Computed values

SrGdSiN3 (Cmce) by r2SCAN => crystallographic density Dx 6.25 g cm⁻³, energy relative to competing phases -20 meV/atom, E_coh 5.68 eV/atom
tetragonal MoS₄ (molybdenum tetrasulfide) (I4/mcm, tetragonal) by r2SCAN+rVV10 => crystallographic density Dx 3.48 g cm⁻³, energy relative to competing phases 352 meV/atom, E_coh 3.88 eV/atom
MnCo2B (Pnma) by r2SCAN => crystallographic density Dx 7.82 g cm⁻³, E_coh 4.98 eV/atom, D(EF) 0.411 per eV per atom
triclinic Cs₂Ge₂SiO₇ (P1, triclinic) by r2SCAN+rVV10 => crystallographic density Dx 4.20 g cm⁻³, E_coh 5.07 eV/atom
orthorhombic Ir₂Ti (Immm, orthorhombic), spin-restricted by r2SCAN => crystallographic density Dx 16.34 g cm⁻³, E_coh 6.84 eV/atom, D(EF) 1.197 per eV per atom
tetragonal Au₂Cu₂O₃ (I4₁/amd, tetragonal) by r2SCAN => crystallographic density Dx 10.14 g cm⁻³, energy relative to competing phases 57 meV/atom, E_coh 3.75 eV/atom
monoclinic Hf₁₄Li₇N₁₈ (C2/m, monoclinic) by r2SCAN => crystallographic density Dx 10.84 g cm⁻³, energy relative to competing phases 141 meV/atom, E_coh 6.34 eV/atom, D(EF) 0.24 per eV per atom
L10 CuAu (P4/mmm) by r2SCAN => crystallographic density Dx 14.89 g cm⁻³, energy relative to competing phases -7 meV/atom, E_coh 3.71 eV/atom, D(EF) 0.28 per eV per atom; vs measured: CuAu (tetra-auricupride, P4/mmm): density 15.03 g/cm³
rhombohedral VTiN₂ (R3̄m, rhombohedral), spin-restricted by r2SCAN => crystallographic density Dx 5.83 g cm⁻³, E_coh 6.29 eV/atom, D(EF) 0.539 per eV per atom
tetragonal Pd₉CsTe₄ (I4/mcm, tetragonal) by r2SCAN => crystallographic density Dx 9.52 g cm⁻³, energy relative to competing phases 146 meV/atom, E_coh 3.60 eV/atom, D(EF) 0.74 per eV per atom
trigonal Sc₂₇NaSb₆N₂₄ (P31m, trigonal) by PBEsol => crystallographic density Dx 4.76 g cm⁻³, energy relative to competing phases 14 meV/atom, D(EF) 0.12 per eV per atom
trigonal V₃Sr₃Ba₂O₁₃ (P3̄, trigonal) by r2SCAN+U => crystallographic density Dx 4.40 g cm⁻³, energy relative to competing phases 19 meV/atom
La2NS (P63/mmc) by r2SCAN => crystallographic density Dx 6.10 g cm⁻³, energy relative to competing phases 51 meV/atom, E_coh 5.85 eV/atom, D(EF) 0.47 per eV per atom
tetragonal CdSrPF (P4/nmm, tetragonal) by r2SCAN+rVV10 => crystallographic density Dx 5.22 g cm⁻³, energy relative to competing phases 31 meV/atom, E_coh 3.97 eV/atom
orthorhombic TiCu₂RaS₄ (Ama2, orthorhombic) by r2SCAN+rVV10 => crystallographic density Dx 4.94 g cm⁻³, energy relative to competing phases -40 meV/atom, E_coh 4.76 eV/atom
tetragonal Ta₄SbSe (P4mm, tetragonal) by r2SCAN => crystallographic density Dx 12.79 g cm⁻³, E_coh 6.47 eV/atom, D(EF) 0.429 per eV per atom
monoclinic Mn₂Cu₃Sr₃O₄Se₃ (Pm, monoclinic) by r2SCAN => crystallographic density Dx 5.80 g cm⁻³, energy relative to competing phases 99 meV/atom, E_coh 4.55 eV/atom, D(EF) 0.20 per eV per atom
cubic Tm (thulium) (Fm3̄m, cubic) by r2SCAN => crystallographic density Dx 9.32 g cm⁻³, D(EF) 1.49 per eV per atom; vs measured: Tm (P63/mmc): density 9.33 g/cm³ (298 K, X-ray density)
orthorhombic GaGd (Cmcm, orthorhombic) by r2SCAN => crystallographic density Dx 7.72 g cm⁻³, energy relative to competing phases -36 meV/atom, E_coh 4.13 eV/atom, D(EF) 0.65 per eV per atom
Lu15AlTi8O40 (P1) by r2SCANh => crystallographic density Dx 6.97 g cm⁻³, energy relative to competing phases 83 meV/atom
tetragonal Au₄Y₂Rb (I4/mmm, tetragonal) by r2SCAN => crystallographic density Dx 9.90 g cm⁻³, energy relative to competing phases 75 meV/atom, E_coh 3.95 eV/atom, D(EF) 0.56 per eV per atom
tetragonal Al₂Ir₄CsGe₂ (P4/mmm, tetragonal) by r2SCAN => crystallographic density Dx 10.35 g cm⁻³, energy relative to competing phases 116 meV/atom, E_coh 5.43 eV/atom, D(EF) 0.40 per eV per atom
tetragonal SnTe (stannous telluride) (I4/m, tetragonal) by r2SCAN+rVV10 => crystallographic density Dx 5.90 g cm⁻³, energy relative to competing phases 64 meV/atom, E_coh 3.20 eV/atom; vs measured: SnTe (Fm-3m): density 6.15 g/cm³ (solid at the melting point), cohesive energy 568 kJ/mol (heats of formation)
orthorhombic Fe₂ThSiC (Cmcm, orthorhombic) by r2SCAN => crystallographic density Dx 8.56 g cm⁻³, energy relative to competing phases -34 meV/atom, E_coh 5.94 eV/atom, D(EF) 0.14 per eV per atom